Calculated properties

Within PBEsol on rescaled r²SCAN geometries, a free-standing 0.89 nm thick (110) film of Mo (space group Im-3m) (4 atomic layers) (remark: not checked against measurements) is found to have an excess energy with respect to bulk at 0 K of 0.680 eV atom⁻¹ and an excess energy normalized by the nominal surface area at 0 K of 3.15 J/m2.

Within RPBE on rescaled PBEsol geometries, a freestanding (110) thin film (t = 1.11 nm) of Pt (space group Fm-3m, #225) (8 monolayers) (remark: not checked against measurements) is found to have an excess energy with respect to bulk at 0 K of 0.286 eV atom⁻¹ and an excess energy normalized by the nominal surface area at 0 K of 1.63 J/m2.

Within RPBE on rescaled r²SCAN geometries, a freestanding NW (wire axis ∥ [111], D = 0.48 nm) of Cu (space group Fm-3m, #225) (10 atoms/cell) (remark: not checked against measurements; partly reconstructed from the ideal cut) is found to have an excess energy with respect to bulk at 0 K of 0.839 eV atom⁻¹ and an excess energy normalized by the nominal surface area at 0 K of 1.35 J/m2.

A free-standing 0.61 nm diameter [111] nanowire of Al3Sc (space group Pm-3m) (12 atoms per repeat, as Al9Sc3) was studied in RPBE on rescaled r²SCAN geometries (remark: not checked against measurements), where its excess energy with respect to bulk at 0 K equals 1.083 eV atom⁻¹ and its excess energy normalized by the nominal surface area at 0 K equals 1.51 J/m2.

Within RPBE on rescaled r²SCAN geometries, a freestanding (010) thin film (t = 1.08 nm) of PtSi (space group Pnma, #62) (6 monolayers) (remark: not checked against measurements) is found to have an excess energy with respect to bulk at 0 K of 0.219 eV atom⁻¹ and an excess energy normalized by the nominal surface area at 0 K of 1.23 J/m2.

Within RPBE on rescaled r²SCAN geometries, a freestanding (112) thin film (t = 0.68 nm) of AsNb (space group I4₁md, #109) (6 atomic layers thick, inequivalent surfaces, Nb termination on top) (remark: not checked against measurements) is found to have an excess energy with respect to bulk at 0 K of 0.523 eV atom⁻¹ and an excess energy normalized by the nominal surface area at 0 K of 1.58 J/m2.

Within RPBE on rescaled r²SCAN geometries, a freestanding NW (wire axis ∥ [110], D = 1.34 nm) of Nb (space group Im-3m, #229) (36 atoms/cell) (remark: not checked against measurements) is found to have an excess energy with respect to bulk at 0 K of 0.740 eV atom⁻¹ and an excess energy normalized by the nominal surface area at 0 K of 2.14 J/m2.

Within RPBE on rescaled r²SCAN geometries, a freestanding NW (wire axis ∥ [110], D = 1.52 nm) of AlRh (space group Pm-3m, #221) (wire stoichiometry Al₂₉Rh₂₉, 58 atoms in the 1D unit cell) (remark: not checked against measurements) is found to have an excess energy with respect to bulk at 0 K of 0.461 eV atom⁻¹ and an excess energy normalized by the nominal surface area at 0 K of 2.07 J/m2.

A freestanding NW (wire axis ∥ [001], D = 0.77 nm) of Si₂W (space group I4/mmm, #139) (wire stoichiometry W₉Si₁₈, 27 atoms in the 1D unit cell) was studied in PBEsol on rescaled r²SCAN geometries (remark: not checked against measurements; run without spin, though it may be magnetic), where its excess energy with respect to bulk at 0 K equals 1.133 eV atom⁻¹ and its excess energy normalized by the nominal surface area at 0 K equals 2.61 J/m2.

Within r2SCAN, a freestanding (001) thin film (t = 0.53 nm) of Si₂Ti (space group Cmcm, #63) (3 monolayers) (remark: not checked against measurements) is found to have an excess energy with respect to bulk at 0 K of 0.599 eV atom⁻¹ and an excess energy normalized by the nominal surface area at 0 K of 1.81 J/m2.

Within r²SCAN on rescaled PBEsol geometries, a freestanding NW (wire axis ∥ [0001], D = 0.45 nm) of Co (space group P6₃/mmc, #194) (6 atoms/cell) (remark: not checked against measurements) is found to have an excess energy with respect to bulk at 0 K of 1.578 eV atom⁻¹ and an excess energy normalized by the nominal surface area at 0 K of 2.68 J/m2.

Within r2SCAN, a freestanding NW (wire axis ∥ [110], D = 0.8 nm) of Al₂Cu (space group I4/mcm, #140) (wire stoichiometry Al₂₀Cu₁₀, 30 atoms in the 1D unit cell) (remark: not checked against measurements) is found to have an excess energy with respect to bulk at 0 K of 0.639 eV atom⁻¹ and an excess energy normalized by the nominal surface area at 0 K of 1.43 J/m2.

Within r2SCAN, a free-standing 0.49 nm thick (100) film of PtAl (space group P213) (4 atomic layers, both faces Al/Pt-terminated and cut 0.92 Å above the next Al/Pt layer) (remark: not checked against measurements) is found to have an excess energy with respect to bulk at 0 K of 0.567 eV atom⁻¹ and an excess energy normalized by the nominal surface area at 0 K of 1.53 J/m2.

Within RPBE on rescaled r²SCAN geometries, a free-standing 0.79 nm thick (001) film of Mo2N (space group I41/amd) (12 atomic layers) (remark: not checked against measurements) is found to have an excess energy with respect to bulk at 0 K of 0.266 eV atom⁻¹ and an excess energy normalized by the nominal surface area at 0 K of 1.39 J/m2.

Within r2SCAN, a freestanding NW (wire axis ∥ [100], D = 1.26 nm) of MoSi₂ (space group I4/mmm, #139) (wire stoichiometry Mo₁₀Si₂₀, 30 atoms in the 1D unit cell) (remark: not checked against measurements) is found to have an excess energy with respect to bulk at 0 K of 0.654 eV atom⁻¹ and an excess energy normalized by the nominal surface area at 0 K of 2.47 J/m2.

A freestanding (100) thin film (t = 0.5 nm) of PTa (space group I4₁md, #109) (3 monolayers) was studied in PBEsol on rescaled r²SCAN geometries (remark: not checked against measurements), where its excess energy with respect to bulk at 0 K equals 1.201 eV atom⁻¹ and its excess energy normalized by the nominal surface area at 0 K equals 3.08 J/m2.